We ran r2SCAN+SOC on the (11-20) surface of BaAuGe in P-6m2 (11.1 Å film) (remark: doubtful: it includes the strain energy of another functional's geometry) and found that its surface energy γ is 0.75 J/m^2.

We ran PBEsol on a (0 0 1) slab of monoclinic CaIn3Bi2 in C2/c, monoclinic (13.2-Å-thick slab) and found that its surface energy γ is 0.49 J/m^2.

When a (1 0 0) slab of tetragonal Ba2CuGe2O7 in P-42_1m, tetragonal (8.5-Å-thick slab) is calculated with PBEsol, the surface energy γ is 1.38 J/m^2.

When a (1 1 0) slab of tetragonal YAu4Sn in P4/mmm, tetragonal (10.3-Å-thick slab) is calculated with LDA (remark: doubtful: it includes the strain energy of another functional's geometry), the surface energy γ is 1.01 J/m^2.

We ran vdW-DF3-opt2 on the (110) surface of Ru2NiCu in P4/mmm (3.6 Å film) (remark: doubtful: it includes the strain energy of another functional's geometry) and found that its surface energy γ is 2.59 J/m^2.

We ran r2SCAN on a (1 0 0) slab of monoclinic KCaBrI2 in P2_1/m, monoclinic (17.5-Å-thick slab) and found that its surface energy γ is 0.18 J/m^2.

When a (3 1 1) slab of cubic Au3Cu in Pm-3m, cubic (4.8-Å-thick slab) is calculated with HSE06 (remark: doubtful: it includes the strain energy of another functional's geometry), the surface energy γ is 1.05 J/m^2.

We ran LDA on a (0 0 1) slab of scheelite-type lithium scandium tetrafluoride (5.0-Å-thick slab) (remark: doubtful: it includes the strain energy of another functional's geometry) and found that its surface energy γ is 0.73 J/m^2.

We ran EAM (force field) on a (11-20) slab of rhombohedral CoPt2Cu in R-3m, rhombohedral (13.4-Å-thick slab) and found that its surface energy γ is 2.63 J/m^2.

We ran HISS on a (0 1 0) slab of monoclinic Ge6SiC in Cm, monoclinic (7.5-Å-thick slab) (remark: doubtful: it includes the strain energy of another functional's geometry) and found that its surface energy γ is 0.95 J/m^2.

We ran r2SCAN on a (0 1 0) slab of orthorhombic Hf6CN5 in Cmmm, orthorhombic (6.8-Å-thick slab) and found that its surface energy γ is 1.51 J/m^2.

We ran optB88-vdW on the (11-20) surface of BaSrNCl in R3m (11.8 Å film) (remark: doubtful: it includes the strain energy of another functional's geometry) and found that its surface energy γ is 0.75 J/m^2.